the gas-phase dissociative electron attachment e⁻ + PH2(vinyl) → PH2⁻ + C2H3 by CCSD(T)//ωB97X-D3(BJ) (remark: not checked against measurements) => 0 K thermochemical threshold energy 2.19 eV
gas-phase dissociative electron attachment e⁻ + ReO3(OMe) → ReO2(OMe)⁻ + O by ωB97M-V//ωB97X-D3(BJ) (remark: not checked against measurements) => 0 K thermochemical threshold energy 3.91 eV
gas-phase electron–OF$_2$ collision process yielding the OF⁺ fragment ion, a neutral F atom and 2 free electrons by B2GP-PLYP-D3(BJ)//ωB97X-D3(BJ) (remark: not checked against measurements) => 0 K thermochemical threshold energy 14.16 eV
reaction SbFCl$_2$(g) + e⁻ → SbFCl⁻(g) + Cl(g) by CCSD(T)//ωB97X-D3(BJ) (remark: not checked against measurements; a ground state's spin is unsure) => 0 K thermochemical threshold energy 1.83 eV
the gas-phase dissociative electron attachment e⁻ + NMe2Pr → nPr⁻ + NMe2, parent molecule: N,N-dimethylpropylamine by r²SCAN-D4//ωB97X-D3(BJ) (remark: not checked against measurements) => 0 K thermochemical threshold energy 3.08 eV
gas-phase dissociative attachment (e + MoH(CO)$_4$ → CO + MoH(CO)$_3$⁻) by B2GP-PLYP-D3(BJ)//ωB97X-D3(BJ) (remark: not checked against measurements) => 0 K thermochemical threshold energy -1.59 eV
the gas-phase dissociative electron attachment e⁻ + BH3(NH3) → BH2(NH3) + H⁻ by CCSD(T)//ωB97X-D3(BJ) (remark: not checked against measurements) => 0 K thermochemical threshold energy 3.60 eV
gas-phase ion-pair formation e⁻ + GeMeEt → GeEt⁺ + CH3⁻ + e⁻ by CCSD(T)//ωB97X-D3(BJ) (remark: not checked against measurements) => 0 K thermochemical threshold energy 9.56 eV